Calculations on the B_C defect (next to 1 Si, 2 Ti and 1 W) in WTi₂SiC₄ (#6) (1 in 16) with r²SCAN yield a substitution energy of 1.24 eV.
With GGA-PBEsol, we obtain for the Nb_Mo defect in MoNi₅ intermetallic (#216) (1 in 4) a substitution energy of -1.40 eV.
With HSE, we obtain for the Ge_Pd defect in Cu3Au-type PdCu₃ (1 in 8) a substitution energy of 0.34 eV.
With r²SCAN, we obtain for the Mn_Cu defect (site 2 of 2) in CaMg₆Cu₆ intermetallic (#12) (1 in 12) a substitution energy of 0.34 eV.
With r2SCAN+D3(BJ), we obtain for the S_O defect (site 4 of 4) in titanium vanadium oxide (Ti₃VO₈) (#10) (1 in 32) (remark: doubtful: it includes the strain energy of another functional's geometry) a substitution energy of 4.22 eV.
Calculations on the Zn_In defect (site 2 of 2) in BaIrIn₂ intermetallic (#160) (1 in 16) with PET-OMAD-S (machine-learned potential) yield a substitution energy of 0.27 eV.
With GGA-PBEsol, we obtain for the Al_Mo defect in a sheet of molybdenum(IV) telluride (1 in 12) (remark: doubtful) a substitution energy of 2.43 eV.
Calculations on the Cu_Cd defect in ordered Mg₀.₇₅Cd₀.₂₅O (#31) (1 in 4) with r2SCAN+D3(BJ)-ATM (remark: doubtful: it includes the strain energy of another functional's geometry) yield a substitution energy of 1.80 eV.
With LDA, we obtain for the Cl_Se defect (site 4 of 5) in ordered Sn₀.₅Ge₀.₅S₀.₃₇₅Se₀.₆₂₅ (#6) (1 in 10) (remark: doubtful: it includes the strain energy of another functional's geometry) a substitution energy of -0.24 eV.
Calculations on the Y_Sc defect (next to 12 Al, 1 Hf and 3 Sc) in Sc₃HfAl₈ intermetallic (#160) (1 in 12) with r2SCAN+SOC (remark: doubtful: it includes the strain energy of another functional's geometry) yield a substitution energy of -0.02 eV.
Calculations on the S_Cl defect in Rb₂GeCl₄Br₂ (#139) (1 in 16) with PET-OMat-S (machine-learned potential) yield a substitution energy of 2.20 eV.
Calculations on the Pd_Rh defect in Y₃IrRhPtZn₃ (#143) (1 in 6) with HSE yield a substitution energy of -0.18 eV.
With r²SCAN, we obtain for the Ru_In defect in chalcopyrite silver indium disulfide (#122) (1 in 8) a substitution energy of 2.77 eV.
Calculations on Si substituting for Ag in chalcopyrite AgInSe2 (I-42d) (1 in 10) with vdW-DF2 (remark: doubtful: it includes the strain energy of another functional's geometry) yield a substitution energy of 1.48 eV.
With MACE-MPA-0 (machine-learned potential), we obtain for vanadium on the Ti site in TiCuAl₅ intermetallic (#160) (1 in 4) a substitution energy of 0.15 eV.
Calculations on vanadium on the Hf site (site 1 of 2) in ordered Hf₀.₅Ti₀.₅S₁.₂₅Se₀.₇₅ (#156) (1 in 8) with SevenNet-l3i5+D3(BJ) (machine-learned potential) yield a substitution energy of 2.26 eV.
With GGA-PBEsol, we obtain for the Zr_Sr defect in SrY₂Al₉ intermetallic (#166) (1 in 4) a substitution energy of 0.75 eV.
With HSE, we obtain for the Ge_In defect in Ti₃In intermetallic (#221) (1 in 8) a substitution energy of -1.05 eV.
Calculations on the Pd_Pb defect in β-plumbous oxide (1 in 16) with rVV10 yield a substitution energy of 2.54 eV.
With r2SCAN+SOC, we obtain for Hf substituting for Ta (site 2 of 3) in TiTa3Mo4 (P4/mmm) (1 in 12) (remark: doubtful: it includes the strain energy of another functional's geometry) a substitution energy of 0.64 eV.
Calculations on Cd substituting for In in Ti5In2 (C2/m) (1 in 8) with LDA (remark: doubtful: it includes the strain energy of another functional's geometry) yield a substitution energy of 0.46 eV.
Calculations on Hg substituting for Ga (site 6 of 6) in In2Ga6P7As (R3m) (1 in 18) with LDA (remark: doubtful: it includes the strain energy of another functional's geometry) yield a substitution energy of 1.65 eV.
With r2SCAN+D3(BJ), we obtain for the Zr_V defect in sodium hexafluorovanadate(III) (#14) (1 in 4) a substitution energy of -2.25 eV.
Calculations on the Sb_Pb defect (next to 6 Te) in Pb₇S₂Te₅ (#2) (1 in 14) with OFR2 (remark: doubtful: it includes the strain energy of another functional's geometry) yield a substitution energy of 1.35 eV.